DFT results

Calculations on a Ti_Hf-Sr_Hf pair in monoclinic HfO2 in P21/c, #14 (charge -1, spin 1/2, about C1 symmetry, nucleus: Hf with 7 O at 2.02 to 2.30 Å, 2.13 Å from the atom with the most spin) with r2SCAN on HSE06 geometries (remark: this charge is never the stable one; the isotropic part lacks core polarization) yield an isotropic component of the ¹⁷⁷Hf hyperfine tensor of -12.8 MHz and a ¹⁷⁷Hf dipolar HFC A_dip (A∥ = A_iso + 2A_dip) of 0.65 MHz.